Calculated properties

We ran PBE0 on Na2MgSe2 (space group Ibam) (-1.2% uniaxial strain along [001]) and found that its theoretical band gap is 3.81 eV. We ran DFT (LDA) on a sheet of PbCl2 (at the lattice parameters of PbBr2) and found that its hole mass (harmonic mean over directions) is 1.582 m_e. When Ag2Y (space group P6/mmm, no. 191) is calculated with MACE-MPA-0 (machine-learned potential), the shear modulus (Hill average) is 17.36 GPa, the Young's modulus (Hill average) is 47.20 GPa, the elastic constant C11 is 104.8 GPa, the elastic constant C12 is 72.55 GPa, the elastic constant C13 is 39.08 GPa and the elastic constant C33 is 52.17 GPa. We ran DFT-PBE on LiBTe2 (space group R3m) (remark: without LO-TO splitting) and found that its highest zone-center phonon is 584 cm-1. When ScGaN2 (space group R-3m) (on the lattice of ScInN2) is calculated with PET-OMAD-S (machine-learned potential), the elastic constant C11 is 251.9 GPa, the elastic constant C12 is 68.93 GPa, the elastic constant C13 is 11.57 GPa, the elastic constant C33 is 287.5 GPa and the elastic constant C44 is 21.00 GPa. We ran optB86b-vdW on BiInScLaO6 (space group Pm, no. 6) (remark: doubtful) and found that its electron effective mass is 1.41 m_e. We ran DFT-PBE on MoTiC (space group P3m1, no. 156) (+1.2% (10-10) biaxial strain) (remark: doubtful: the cells may differ in a second way, such as a distortion that only some of them made, so their differences needn't come from the stated change) and found that its density is 6.765 g/cm³, its mean distance to the nearest neighbour is 2.102 Å, its shortest distance from C to its first shell of neighbours is 2.099 Å, its longest distance from C to its first shell of neighbours is 2.135 Å and its strain normal to the (10-10) plane is -1.389 %. We ran DFT-PBEsol on FeMnP2 (space group Pmn21, no. 31) and found that its density of states within about 0.2 eV of the Fermi level is 0.629 states/eV per atom, its spin polarisation near the Fermi level is -50.26 % and its largest spin moment on one atom is 0.741 μB.